Calculated properties

When the reaction SiH2Cl2(g) → SiH2Cl* + Cl* (dissociative adsorption) at the two atoms of one dimer (bare Ge and bare Ge) on strained Si₀.₇₅Ge₀.₂₅(001)-(2×1):H, lattice-matched in plane to Si (−1.0%), with the reaction site excluded from the H coverage (2.36 nm² cell) is calculated with RPBE//r2SCAN+rVV10 (remark: not checked against measurements; one random arrangement of the alloy), the adsorption energy before reaction (negative if bound) is 0.08 eV and the energy of the product relative to the separated reactants is -0.80 eV.
We ran HSE06-D3(BJ)//r2SCAN+rVV10 on the reaction O-H* + Ru(EtCp)2 → O-Ru(EtCp)* + EtCpH (Ru(EtCp)2 = bis(ethylcyclopentadienyl)ruthenium) at a full inhibitor layer of pivalic acid (bound by tBuCOOH + OH* → C5H9O2* + H2O; 2.8 per nm²), less one molecule per cell, on amorphous SiO2 with 4.1 OH per nm² (1.45 nm² cell) (remark: not checked against measurements; one patch of a glass that a learned potential made; the slab has a lower form) and found that its adsorbed-product state energy with respect to the isolated reactants is 0.72 eV.